{"compound": "Mn2Fe3Co2", "space_group": "Cm", "system": "applied [010]–[001] shear of +5.4%", "method": "N12", "total magnetic moment per atom [μ_B/atom]": 1.7}
{"compound": "ordered Ba0.5Sr0.5Se0.75Te0.25", "space_group": "Pmmm", "system": "+2% equibiaxial strain in (001)", "method": "DFT-HSE06", "maximum distance from Ba to its first-shell neighbors [Å]": 3.395, "ε_⊥ (normal to the (001) plane) [%]": -1.360}
{"compound": "Rb5CuO2Te", "space_group": "P4/mmm", "method": "DFT-PBEsol", "electron band mass [m_e]": 0.50}
{"compound": "ErTiSi", "space_group": "P4/nmm", "method": "PBEsol+DMFT", "max. long-lived d moment (PM state) [μ_B]": 0.290, "largest equal-time local magnetic moment of any d shell [μ_B]": 1.653, "effective mass enhancement": 1.202}
{"compound": "Zn2Ge", "space_group": "Fm-3m", "method": "MACE-MPA-0 (machine-learned potential)", "volume [Å3/atom]": 18}
{"compound": "LuBiO2", "space_group": "R-3m", "system": "uniaxially strained by +1.5% along [0001]", "method": "LDA (VWN)", "density of states within about 0.2 eV of the Fermi energy [states/eV per atom]": 0.134}
{"compound": "Nb7Si", "space_group": "I4/mmm", "method": "DFT-r2SCAN", "enthalpy of formation [eV per atom]": -0.1}
{"compound": "HfZrMoS6", "space_group": "P312", "method": "HSE06+D3(BJ)", "calculated band gap [eV]": 0.0}
{"compound": "YScTl2S4", "space_group": "P2/m", "method": "DFT-HSE06", "enthalpy of formation [eV per atom]": -1.6}
{"compound": "Sr3ZnO4", "space_group": "Amm2", "method": "DD-r2SCANH", "calculated smallest valence-to-conduction band gap at the same k-point [eV]": 4.461, "median ħω of optical transitions [eV]": 10.75}
{"compound": "rock salt ScSb", "method": "DFT-HSE06", "bulk elastic modulus [GPa]": 72, "experiment": "bulk modulus 58 GPa"}
{"compound": "LaCu2AsP", "space_group": "Cmmm", "method": "DFT (LDA)", "remark": "doubtful: it includes the strain energy of another functional's geometry", "relative energy vs. Cmcm ordering [meV/atom]": 1.439}
{"compound": "trigonal silver fulminate (AgNCO)", "space_group": "R-3", "method": "r2SCAN+D3(BJ)", "remark": "doubtful", "hole conductivity effective mass (directional harmonic mean) [m_e]": 2.723}
{"compound": "BaPdP", "space_group": "P63/mmc", "method": "DFT-r2SCAN", "volume [Å3/atom]": 24}
{"compound": "Li2SiSeO6", "space_group": "R3", "system": "at the lattice parameters of Li2SiTeO6", "method": "DFT-HSE06", "calculated smallest valence-to-conduction band gap at the same k-point [eV]": 4.905, "hole conductivity effective mass (directional harmonic mean) [m_e]": 3.095, "G_VRH [GPa]": 46.03, "modulus of elasticity (Hill average) [GPa]": 112.0, "single-crystal elastic constant C11 [GPa]": 295.3, "single-crystal elastic constant C12 [GPa]": 75.98}
{"compound": "Pd7Al3", "space_group": "C2/m", "system": "-1.6% biaxial strain in the (010) plane", "method": "vdW-DF-cx", "density of states within about 0.2 eV of the Fermi energy [states/eV per atom]": 0.298}
{"compound": "Hf2GaC", "space_group": "R3m", "system": "under an applied pressure of 2 GPa", "method": "DFT-HSE06", "remark": "doubtful: the average over energy may be far from the value at the Fermi level itself, and can even change the other way", "density of states within about 0.2 eV of the Fermi energy [states/eV per atom]": 0.188}
{"compound": "ordered ZrSe2.5S0.5", "space_group": "Pm", "method": "GFN1-xTB (tight binding)", "bulk elastic modulus [GPa]": 47}
{"compound": "ordered In0.5Al0.5BP2", "space_group": "P3m1", "system": "-4.5% equibiaxial strain in (0001)", "method": "DFT-r2SCAN", "density of states within about 0.2 eV of the Fermi energy [states/eV per atom]": 0.230, "strain-induced change in total energy [meV/atom]": 47.23, "average of the two in-plane principal stresses (tension taken as positive) [GPa]": -10.15}
{"compound": "Ba2BiI", "space_group": "R-3m", "method": "PET-OMAD-S (machine-learned potential)", "enthalpy of formation [eV per atom]": -1.4}
{"compound": "W3GaC2", "space_group": "P63/mmc", "method": "WC", "remark": "doubtful: it includes the strain energy of another functional's geometry", "enthalpy of formation [eV per atom]": 0.1}
{"compound": "Ti3IrPd2Ge2Si", "space_group": "Amm2", "method": "SevenNet-l3i5 (machine-learned potential)", "minimum optical phonon frequency ω_min at the Γ point (imaginary modes negative) [cm-1]": 63.82}
{"compound": "MgTi3N", "space_group": "Pm-3m", "method": "DFT-r2SCAN", "enthalpy of formation [eV per atom]": -0.8}
{"compound": "Sn3PbO8", "space_group": "Pm", "system": "-2% biaxial strain in the (001) plane", "method": "DFT-PBEsol", "median ħω of optical transitions [eV]": 7.177, "strain-induced change in total energy [meV/atom]": 5.635, "average of the two in-plane principal stresses (tension taken as positive) [GPa]": -3.282}